Simulation summary

According to r2SCAN meta-GGA, an O atom (bonded to 3 Ga; 3.39 Å from the defect) at interstitial H (charge +1; as a hydroxyl; nearest metals Ga at 2.5 Å, Ga at 2.5 Å, Ga at 2.7 Å, Ga at 2.9 Å and Ga at 3.1 Å) in non-crystalline Ga2O3 (remark: not checked against measurements; a learned potential made the glass; without the cell's charged background, about 0.2 eV higher per unit of positive charge; with the core hole its sign may differ) has an initial-state O 1s binding energy relative to the average for oxygen in the defect-free film of -0.11 eV and an initial-state ΔBE(O 1s) vs. the same atom without the defect of 0.17 eV. At the r2SCAN+rVV10 level, a slab model of the orthorhombic Pca21 Hf0.5Zr0.5O2 (100) surface (free-standing, 6 cation layers) (c-axis polar, Hf and Zr planes alternating, (1×2) cell, no adsorbates, 2 In substituted for Hf and 1 O vacancy in each 51 Å² cell, dopants in the first cation layer at the face of lower vacuum level before doping) (remark: not checked against measurements; the doped film is only metastable) shows an In solution energy with bixbyite In2O3 as the In source and monoclinic HfO2 as the sink of 0.163 eV per In and a doping-induced shift in the vacuum-level offset (high-E_vac side minus low-E_vac side, as assigned before doping) of 0.17 eV. At the G0W0@ωB97X-D3(BJ)//ωB97X-D3(BJ) level, gaseous Si(NSi2H6) (name: (disilylamido)silicon) (remark: not checked against measurements) shows a binding energy of occupied level 13, counted from the highest, with levels of like energy grouped of 26.2 eV. According to RPBE on r2SCAN geometries, one impact of a neutral 5 eV Cl atom on reconstructed bare β-Si3N4(0001) (perpendicular impact, aimed 1.78 Å laterally from a N atom lying 0.8 Å beneath the top and 0.46 Å from a Si atom 1.9 Å beneath the top, 0 K slab) (remark: not checked against measurements; one trajectory, not a mean) has a residual energy change of the relaxed slab with the Cl and everything it emitted, at rest, versus the pristine slab and the isolated projectile of -2.81 eV. At the r2SCAN+rVV10 level, an MFM capacitor of tetragonal (P4mm) PbZr0.5Ti0.5O3 (001) with its VN(001) top and bottom electrodes shorted (17 cation planes thick, ending in PbO, ordered alloy, rock-salt VN strained to fit the film, abrupt single-domain model, planes counted from the interface that the polarization points away from) (remark: not checked against measurements) shows a polar cation–anion off-centring along the film normal in cation layer 1 of 0.61 Å, a polar cation–anion off-centring along the film normal in cation layer 2 of 0.40 Å, a polar cation–anion off-centring along the film normal in cation layer 3 of 0.52 Å, a polar cation–anion off-centring along the film normal in cation layer 4 of 0.38 Å, a polar cation–anion off-centring along the film normal in cation layer 5 of 0.52 Å and a polar cation–anion off-centring along the film normal in cation layer 6 of 0.38 Å. According to r2SCAN+rVV10, the reaction La-O-H* + AlMe3 → La-O-AlMe2* + CH4 (next cycle's ligand exchange; following O-H* + LaCp3 → O-La(C5H5)2* + CpH and then O-La(C5H5)2* + H2O → O-La(C5H5)(OH)* + CpH and then O-La(C5H5)(OH)* + H2O → O-La(OH)2* + CpH; the grafted La is bonded to two O and two OH of the surface) on α-cristobalite SiO2(101) with 4.9 single silanols per nm² (1.63 nm² cell) (remark: the starting surface has a lower form) has a computed thin-slab band gap with surface states for the starting surface of 5.70 eV, a computed band gap Eg of the thin slab with surface states at the transition-state geometry of 4.79 eV and a computed gap between the highest occupied and lowest unoccupied levels of the reacted thin slab (surface states included, any gaseous product removed) of 5.05 eV. At the r2SCAN meta-GGA level, an O atom (bonded to 3 Ga; 3.78 Å from the defect) at an O vacancy (charge +2; the missing O was bonded to 3 Ga; nearest metals Ga at 1.4 Å, Ga at 2.2 Å, Ga at 2.4 Å, Ga at 3.4 Å and Ga at 3.5 Å) in amorphous In-Ga-O with In:Ga = 1:5 (remark: not checked against measurements; a learned potential made the glass; the structure isn't a minimum in HSE06; includes a lasting rearrangement of the glass; without the cell's charged background, about 0.2 eV higher per unit of positive charge; with the core hole its sign may differ) shows an initial-state O 1s binding energy relative to the average for oxygen in the defect-free film of 0.10 eV and an initial-state ΔBE(O 1s) vs. the same atom without the defect of -0.45 eV. At the harmonic transition-state theory on optB88-vdW//rev-vdW-DF2 level, the reaction SiH2Cl2* → SiH2Cl* + Cl* on Si-terminated IrSi(011) (axes b < a < c) precovered with 5.1 F per nm² (1.57 nm² cell) (remark: the same calculation in rev-vdW-DF2 missed its lab check on clean surfaces' barriers; any barrier to entering the layer is left out; only an estimate, as no saddle converged) shows a base-10 logarithm of the reaction probability per incident gas molecule at 300 °C, if not blocked by the layer of -5.1. According to r2SCAN on r2SCAN+rVV10 geometries, the reaction La-O + H2S → La-SH + H-O of one molecule with one La-O bond in glassy La2Si2O7 (one scissile bond of 2.41 Å picked for a low-energy TS, attacked La centre bearing 7 O, departing O bearing 1 Si and 2 La at 97° and 121° to the scissile bond) (remark: barely checked against measurements; a learned potential made the glass; other bonds change too; probably about 0.2 eV too low, to judge by coupled cluster on molecules; the search is unsure in glasses with a metal; includes the molecule's move from another atom, where it may react more easily; the attacked bond doesn't fully break) has an activation energy Ea from the lowest-energy pre-reaction state at the bond of 0.12 eV. According to HSE06 on r2SCAN geometries, a Ga atom (bonded to 4 O; 3.21 Å from the defect) at an O vacancy (charge +2; the missing O was bonded to 1 Ga and 2 Zn; nearest metals Ga at 2.2 Å, Zn at 2.4 Å, Zn at 2.6 Å, Ga at 3.2 Å and Ga at 3.5 Å) in amorphous mixed oxide of indium, gallium and zinc in the atomic proportions 1:4:1 (remark: such values missed their lab check; a learned potential made the glass; includes a lasting rearrangement of the glass) has a NQCC C_Q for Ga-71 of -15.6 MHz. According to r2SCAN+rVV10, a bilayer of α-In2Se3-type Ga2Te3 (fourfold side down) in AbBcA CaAbC stacking (anion positions in capital letters, lowest atomic plane first) (remark: not checked against measurements; rough, as the gap is nearly or fully closed; a layer's own planes slip at some shifts, so it may keep its form only by symmetry) has an energy relative to the AbBcA BcCaB stacking of 6.87 meV per unit cell, a dipole potential step (upper vacuum relative to lower vacuum) of -1216.9 mV and a net number of electrons transferred per unit area from the lower layer to the upper layer of -13.13 ×10¹² cm⁻². According to r2SCAN molecular dynamics, a recoiling N atom in GaN [P63mc] (wurtzite structure, bonded to 4 Ga, 192-atom cell at 0 K, kicked along [-0.79 -0.21 1 -0.34], 40° from pointing at a bonded neighbour, on a line that passes 1.2 Å from the Ga atom 1.5 Å ahead, one trajectory after a recoil of 42.8 eV) has a kinetic energy of the primary knock-on atom at 293.73 fs of 1.05 eV and a kinetic energy of the primary knock-on atom at 440.4 fs of 0.09 eV. According to ωB97M(2) with measured sublimation enthalpies, the reaction Co(Me-amd)2(g) + 4 O2(g) → Co(s) + 4 CO2(g) + 4 HCN(g) + 7 H2(g) (Me-amd: N,N'-dimethylacetamidinate) (remark: the same calculation in ωB97M-V missed its lab check) has an enthalpy of reaction at 298 K of -11.77 eV. According to r2SCAN + T-matrix, the Sn vacancy in rutile tin(IV) oxide (q = -4) (remark: not checked against measurements; the defect's scattering is probably a little low; a charged defect's resonance can depend on the cell's size; the change in the bonds probably reaches beyond the atoms calculated; a lower structure may have been missed; this charge state may not be the stable one) has a lowest resonant phonon-scattering frequency, sharp or broad, from the scattering phase shifts of 2.5 THz. At the r2SCAN meta-GGA level, beryllium-doped Hf0.5Zr0.5O2, antipolar orthorhombic phase (Pbca), 3.12% of cation sites doped, 1.56% of oxygen sites vacant as compensation (epitaxial constraint: polar phase (001), biaxial strain -2%, orientation of lowest energy for this phase, 1 SQS, Zr16Hf15BeO63) (remark: not checked against measurements) shows an energy relative to the polar orthorhombic Pca2_1 film of -33.6 meV per formula unit. At the ωB97M-V/SMD//B3LYP-D4 with no outer waters level, the aqueous half-reaction [TiF(OH)3(H2O)2] + H⁺ + e⁻ ⇌ [TiF(OH)2(H2O)3] (remark: this method missed its lab check; the method's mean absolute error on like measurements is 0.49 V) shows a standard potential E° vs. SHE of -0.28 V. At the HSE06 hybrid DFT level, an iridium-for-silicon substitution in 4H-carborundum [P63mc] (4H polytype, charge -1, spin 1, on the hexagonal site of Si, about Cs symmetry, nucleus: Si with 4 C at 1.84 to 1.89 Å, 3.12 Å from the atom with the most spin) (remark: the ground state is unsure; the isotropic part lacks core polarization) shows a ²⁹Si isotropic hyperfine coupling constant of -11.6 MHz and a ²⁹Si dipolar hyperfine coupling T (A∥ = a_iso + 2T) of -0.80 MHz. At the r2SCAN meta-GGA level, a substitutional silicon dopant neighboring a native carbon interstitial in cubic diamond (carbon) (most favourable atomic arrangement for each defect charge) shows a defect relaxation volume for q = 0 of 19.6 Å^3, a min. slope of formation energy vs. (001) biaxial tensile strain across orientational variants of the defect, charge 0 of -1174 meV/%, a biaxial strain coefficient of the defect formation energy ((001) plane, tensile positive), highest value over all orientations, charge state 0 of -604 meV/%, a strain derivative of the defect formation energy for uniaxial stress along [110] (tensile strain positive), charge state 0, minimum over defect orientations of -626 meV/% and a rate of change of the formation energy with uniaxial-stress tensile strain along [110], q = 0, highest value over orientations of -276 meV/%. At the rev-vdW-DF2 level, the elementary step CH3CH2OH* → CH3CH2O* + H* on CO-covered Ir(111) with 7.8 preadsorbed CO per nm² (in-plane cell area 1.03 nm²) (remark: this method missed its lab check on clean surfaces' barriers; the layer rearranges into a higher form than its reference, and a lower one may exist; any barrier to entering the layer is left out) shows a transition-state energy relative to the gas-phase reactant of 0.19 eV. At the DD-PBE0 on HSE06 geometries level, a boron-for-magnesium substitution neighboring a titanium-for-magnesium substitution in rocksalt magnesium monoxide (charge -1, spin 1, about Cs symmetry, nucleus: Ti with 6 O at 2.08 to 2.28 Å and 1 B at 2.17 Å, part of the defect and with the most spin) (remark: not checked against measurements) shows a CQ(⁴⁷Ti) of -37.0 MHz. According to PBEsol on r2SCAN+rVV10 geometries, a substrate-free Hf0.5Zr0.5O2 film 4 cation layers thick, cut parallel to the (001) plane of the tetragonal P42/nmc crystal (indexed on a 3.6 × 3.6 × 5.2 Å cell, Hf and Zr in alternate planes, in-plane lattice relaxed, with areas as cut, bare) (remark: not checked against measurements; the film left that phase as it relaxed, and what it became depends on the search) has a slab energy in excess of the bulk crystal divided by the total area of both surfaces of 0.785 J/m2. At the r2SCAN meta-GGA level, Cl at the coincidence-site interface formed by Ru(0001) and WC-structure TaN(0001) with Ta termination (areal solute density 1/1.01 nm⁻², commensurate 16:13 surface cells, θ = 13.9°, ε(TaN) = 2.2%, 2.2%) (remark: not checked against measurements; an idealized interface, with no sites tried inside the TaN) shows a segregation energy at the most stable site, relative to a substitutional site in bulk Ru (negative = favorable segregation) of -1.37 eV. At the TASK level, the oxygen vacancy (V_O) close to the interface of indium-terminated InP(001) with HfO2 (0.3 Å into the amorphous HfO2 from interface 1, the upper cation-terminated (001) face of InP against HfO2, at a site bonded to 1 Hf + 2 In) (remark: one site in one model; shallow levels aren't counted; includes a wider rearrangement of the stack) shows a stable charge state at the VBM of InP of 1 e and a stable charge state for the Fermi level at the InP conduction band minimum of 0.00 e. According to HSE06 on r2SCAN geometries, an O atom (bonded to 4 Zn; 3.09 Å from the defect) at an O vacancy (charge 0; the missing O was bonded to 1 Ga and 2 Zn; nearest metals Zn at 1.3 Å, Ga at 1.6 Å, Zn at 1.7 Å, Zn at 3.4 Å and Ga at 3.5 Å) in amorphous Ga-Zn-O with Ga:Zn = 1:2 (remark: such values missed their lab check; a learned potential made the glass) has a ¹⁷O quadrupole coupling constant (C_Q) of 1.89 MHz.